Calculated properties

[PBEsol] IrSiTa in No. 62: calculated band gap = 0.00 eV
[r2SCAN+D3(BJ)] C2CuN3 in No. 63, palladium at the copper position (Pd_Cu), 1 in 6 (remark: doubtful): net spin moment of the cell = 1 μB, largest spin moment on one atom = 0.704 μB
[optB86b-vdW] AsAuTe in No. 12, (100) surface, 11.9 Å film (remark: doubtful: it includes the strain energy of another functional's geometry): surface energy = 0.39 J/m2
[r2SCAN+rVV10] chalcopyrite AgAlTe2, ruthenium at the silver position (Ru_Ag), 1 in 8: net spin moment of the cell = 3 μB, largest spin moment on one atom = 2.107 μB
[DD-RSH-CAM] Al7As5P2 in No. 8: calculated widest gap near the Fermi level = 2.191 eV, calculated gap between filled and empty levels = 2.191 eV
[HSE06] Ag2SiSe3 in P21/c: calculated smallest direct gap = 1.812 eV
[MACE-MPA-0 (machine-learned potential)] Ge2NbSi4W2 in No. 107: shear modulus (Hill average) = 153.1 GPa, Young's modulus (Hill average) = 375.9 GPa, elastic constant C11 = 400.5 GPa, elastic constant C12 = 156.1 GPa, elastic constant C13 = 120.4 GPa, elastic constant C33 = 477.0 GPa
[r2SCAN] GeN2SiV4 in No. 187, (11-20) surface, 4.4 Å film: calculated band gap = 0.00 eV